| Compound | Space group | Method | cV(298 K) [J g⁻¹ K⁻¹] |
|---|---|---|---|
| monoclinic C2H8Li2N8O8 | C2/c | r2SCAN+rVV10 | 1.24 |
| triclinic Ba2 Te3 | P-1 | r2SCAN+rVV10 | 0.187 |
| trigonal Co1 F6 Sr1 Zn1 | P-31c | r2SCAN+U | 0.604 |
| monoclinic Ba2 S2 Se2 Sn1 | P2_1/m | r2SCAN+rVV10 | 0.269 |
| monoclinic Sr(SCN)2 (strontium thiocyanate) | C2/c | r²SCAN | 0.639 |
| monoclinic Ag2 S3 Sn1 Te1 Zn1 | Cm | r2SCAN+rVV10 | 0.299 |
| Mg2NiO3 | C2/m | r2SCAN+U | 0.729 |
| tetragonal Cl10 K4 O1 Re2 | I4/mmm | r2SCAN+rVV10 | 0.435 |
| alpha-gallium(III) arsenate | - | r²SCAN | 0.505 |
| Ca4CoO6 | R-3c | r2SCAN+U | 0.695 |
| orthorhombic BaCu2SnSe4 (BCTSe) | Ama2 | r2SCAN+rVV10 | 0.275 |
| Cu2ZnSiTe2S2 | C2 | r²SCAN | 0.339 |
| MnP2O7 | P21 | r2SCAN+U | 0.668 |
| orthorhombic Be1 O3 Zn2 | Imm2 | r²SCAN | 0.569 |
| orthorhombic Al1 Li1 Na2 P2 | Cmce | r²SCAN | 0.927 |
| YCuS2 | Pnma | r²SCAN | 0.426 |
| Ba2LuInSe5 | Cmc21 | r2SCAN+rVV10 | 0.227 |
| orthorhombic Be1 Te2 Zn1 | Pmn2_1 | r2SCAN+rVV10 | 0.272 |
| tetragonal NaGdRe4O16·4H2O | P-4n2 | r²SCAN | 0.439 |
| cubic Al1 Fe1 Rh1 Ti1 | F-43m | r²SCAN | 0.374 |
| orthorhombic Mg5 S1 Se4 | Immm | r²SCAN | 0.497 |
| double perovskite Ca2MgTeO6 | - | r²SCAN | 0.576 |
| monoclinic Fe1 Ru1 Te4 | P2/m | r²SCAN | 0.211 |
| trigonal F6 Mn1 Sr1 Zn1 | P312 | r2SCAN+U | 0.617 |
| cubic perovskite rubidium magnesium trifluoride | - | r²SCAN | 0.652 |
| monoclinic Fe1 La4 O1 S6 | Cm | r²SCAN | 0.336 |
| Ag3NbSe4 | P-43m | r2SCAN+rVV10 | 0.260 |
| tetragonal Ba2 Cu1 F2 O2 | I4/mmm | r²SCAN | 0.384 |
| monoclinic Cu1 O8 S2 Zn1 | P2_1/c | r²SCAN | 0.609 |
| cubic Ga1 Li1 Ni1 Zr1 | F-43m | r²SCAN | 0.388 |
| MgZnMnO4 | Imma | r2SCAN+U | 0.605 |
| orthorhombic CsMnCl3·2H2O | Pcca | r2SCAN+U | 0.580 |